r²SCAN predicts that the neutral Zn vacancy (VZn) (site 2 of 2) in MgHfRh4Zn2 intermetallic [No. 123] (32-atom cell) has a density of states within about 0.4 eV of the Fermi level of 0.434 states/eV per atom.
PBEsol predicts that hafnium titanium indium carbide (Hf2Ti4In2C) [No. 139] has a density of states within about 0.4 eV of the Fermi level of 1.028 states/eV per atom.
HSE06 predicts that Sb at the Mo position (SbMo) in α-MoB2 [No. 191] (1 in 18) has a density of states within about 0.4 eV of the Fermi level of 0.368 states/eV per atom.
optB86b-vdW gives a neutral Sn-on-Nb antisite (site 1 of 2) in SnHfNb2S8 [P2/m] (24-atom cell) a density of states within about 0.4 eV of the Fermi level of 0.384 states/eV per atom.